Computed values

Fm-3m Pt(111) on R3m Sb2TeSe2(0001) was studied in r2SCAN+rVV10 with HSE06 band edges (remark: this method failed a lab check: a barrier's change between two metals on one substrate), where its n-type Schottky barrier equals -0.03 eV and its p-type Schottky barrier equals 0.36 eV.
Within r2SCAN+rVV10 with HSE06 band edges, Te(O) in tetragonal LiRb₅O₂Te in P4/mmm (in the growth environment that most promotes this defect) is found to have a defect formation energy E^f for a mid-gap Fermi level of 2.17 eV.
Within r2SCAN + SOC, rhombohedral ZrBr in R3̄m (remark: The undoped crystal's own electrons and holes change the coefficient by 10 μV/K or more up to 10²⁰ per cm³ at 300 K, up to 10²⁰ at 600 K and up to 10²⁰ at 900 K, and the second set's often at heavier doping and lower temperature too. Those values, of which some even have their sign reversed, hang on the gap, and on giving electrons and holes the same relaxation time. r2SCAN usually makes a gap too narrow. HSE06 gives these bands a gap of 0.13 eV) is found to have an intrinsic S at room temperature of 10 uV/K.
The 193Ir Mössbauer spectrum of W2NiIr in Pmm2 was studied in r²SCAN, where its quadrupole splitting (QS) at the Ir site equals -0.94 mm/s, its Ir-site Vzz equals -6.09 ×10²¹ V/m² and its quadrupole asymmetry parameter for iridium equals 0.15.
Within r2SCAN with HSE06 band edges, W(Nb) in M-NbYO₄ is found to have a ZPL position for hole capture by a center of charge 0 of 4.09 eV.
The 193Ir Mössbauer spectrum of Y3Mg3IrCu2 in P-62m was studied in r²SCAN, where its quadrupole splitting (QS) at the Ir site equals 0.71 mm/s, its Ir-site Vzz equals 4.59 ×10²¹ V/m² and its quadrupole asymmetry parameter for iridium equals 0.00.
C24H26N2O2Si2 in P-1 was studied in r2SCAN+rVV10 shifted to the HSE06 gap, where its maximum theoretical PV efficiency for a 0.5-micrometer-thick absorber (direct absorption only) equals 0.9 %.
glassy Fe–B–P (77 at.% Fe, 8 at.% B and 15 at.% P) was studied in r²SCAN (remark: a learned potential made the glass), where its elastic modulus equals 145.834 GPa.